Calculated properties

At the DFT (PBEsol) level, MoNbW2C2 (Pm) shows a density of states N(E) averaged over approximately EF ± 0.2 eV of 0.403 states/eV per atom, a shear modulus (VRH average) of 166.8 GPa, a VRH-averaged elastic modulus E of 421.5 GPa, an intraband plasma frequency ωp (isotropic average) of 5.667 eV, a ρ × λ (directional average) of 9.904 10⁻¹⁶ Ω m² and a Poisson's ratio νH in the Hill approximation of 0.264.
At the WC level, tantalum disilicide (Fddd, No. 70) ([100], [001] shear strain component = +6.75%) shows a density of states N(E) averaged over approximately EF ± 0.2 eV of 0.296 states/eV per atom.
At the PBEsol+U level, gadolinium nickel borocarbide (I4/mmm, No. 139) shows a density of states N(E) averaged over approximately EF ± 0.2 eV of 0.431 states/eV per atom, a spin polarization around the Fermi energy of 3.90 % and a largest atomic spin magnetic moment of 6.885 Bohr magnetons.
According to DFT-LDA, AuYTe2 (R3m) has a density of states N(E) averaged over approximately EF ± 0.2 eV of 0.620 states/eV per atom and a mean Fermi velocity ⟨vF⟩ of 2.108 10⁵ m/s.
According to MS2, V₂AuCu (P4mm, No. 99) has a density of states N(E) averaged over approximately EF ± 0.2 eV of 1.153 states/eV per atom and a mean Fermi velocity ⟨vF⟩ of 2.408 10⁵ m/s.
At the DFT (PBEsol) level, Ru₂AuAl₃ (P4/mmm, No. 123) shows a density of states N(E) averaged over approximately EF ± 0.2 eV of 0.233 states/eV per atom, a shear modulus (VRH average) of 99.07 GPa, a VRH-averaged elastic modulus E of 253.4 GPa, a c11 of 323.7 GPa, a c12 of 137.7 GPa and a c13 of 116.1 GPa.
According to DFT (PBEsol), molybdenum triboride (R3̄m, No. 166) (biaxial ε∥ = +1.6%, (0001) plane) has a density of states N(E) averaged over approximately EF ± 0.2 eV of 0.118 states/eV per atom, an elastic strain energy of 8.526 meV/atom and a mean in-plane stress σ∥ (positive = tensile) of 9.237 GPa.
At the HSE06 hybrid DFT level, HfSiCSn (P3m1, No. 156) (in the GeSiCSn lattice) shows a density of states N(E) averaged over approximately EF ± 0.2 eV of 0.122 states/eV per atom.
At the rVV10 level, 1T-titanium diselenide (P3̄m1, No. 164) shows a density of states N(E) averaged over approximately EF ± 0.2 eV of 0.347 states/eV per atom and a mean Fermi velocity ⟨vF⟩ of 3.359 10⁵ m/s.
According to SCAN+rVV10, AlMoSiN (P6₃mc, No. 186) has a density of states N(E) averaged over approximately EF ± 0.2 eV of 0.466 states/eV per atom.
At the DFT (PBEsol) level, Nb₂CrZn (P4/mmm, No. 123) shows a density of states N(E) averaged over approximately EF ± 0.2 eV of 0.513 states/eV per atom.
At the HSEsol level, Sr₂CuZn (R3m, No. 160) (+1.2% strain applied along the [112̄0] axis) shows a density of states N(E) averaged over approximately EF ± 0.2 eV of 0.573 states/eV per atom and a mean Fermi velocity ⟨vF⟩ of 5.964 10⁵ m/s.